* B adatom on a freestanding 2H-MoTe$_{2}$ monolayer: hybrid DFT (HSE06) (remark: the same atoms are lower as another defect; such sites, shapes and spins missed their lab check) B atom height h relative to the outer atomic plane of the sheet at charge 0 0.12 Å, Q$_{B}$(B) at q = 0 -0.27 e, total magnetic moment (spin only) in charge state -1 2 μB, nearest-neighbor B–Mo distance in charge state -1 2.13 Å, B atom height h relative to the outer atomic plane of the sheet at charge -1 0.02 Å, Q$_{B}$(B) at q = -1 -0.25 e